DFT results

Calculations on TiNiGe half-Heusler with LDA yield a longitudinal sound speed in the polycrystalline material of 6.542 km/s, an isotropic aggregate V_S of 3.676 km/s and a θ_D from elastic constants of 502.3 K.

With TM, we obtain for V4W5 (#139) (remark: doubtful: it includes the strain energy of another functional's geometry) a formation energy from the elements of -0.08 eV/atom.

With HSE, we obtain for Na incorporated on the Cu sublattice (site 2 of 2) in Cu3AsSe4 (#121) (1 out of 15) a D(E) averaged from about 0.4 eV below to about 0.4 eV above E_F of 0.040 states/eV per atom.

With HSE, we obtain for the neutral Pt self-interstitial in Ir2Pt6GeSi7 (#6) (32-site supercell, all Δμ = 0 relative to the elemental phases) (remark: doubtful: it includes the strain energy of another functional's geometry) a formation energy E_f of 1.53 eV.

With HSE, we obtain for a neutral C vacancy (site 2 of 2) in Zr8Ge2C3N3 (P-3m1) (48-atom cell, from the pure elements) (remark: doubtful: it includes the strain energy of another functional's geometry) a formation energy E_f of 2.47 eV.

With GGA-PBEsol, we obtain for a MgSnCoF6(11-20) slab (#149) (thickness t = 5.3 Å) a maximum local spin moment of 2.509 μB.

Calculations on NaLi2Sc6Nb3N12 (Fmm2) with HSE yield a cell volume per atom of 11.0 A^3/atom.

Calculations on MoMnFeAl (#99) with HSE yield a D(E) averaged from about 0.4 eV below to about 0.4 eV above E_F of 0.224 states/eV per atom.

Calculations on HfZrPd4In2 (#187) with r2SCAN+D3(BJ)+SOC yield a D(E) averaged from about 0.2 eV below to about 0.2 eV above E_F of 0.560 states/eV per atom.

With SG4, we obtain for CdZnPb2As4 (#82) a calculated band gap E_g of 0.00 eV.

Calculations on Pt substituting for Cu in B2 PdCu (Pm-3m) (1 in 16) with PBEsol+SOC (remark: doubtful) yield a D(E) averaged from about 0.4 eV below to about 0.4 eV above E_F of 0.976 states/eV per atom.

With r²SCAN, we obtain for Sr2MgAu4Ge3 (#115) a unit-cell parameter a of 4.450 Å and a c-axis lattice parameter of 10.96 Å.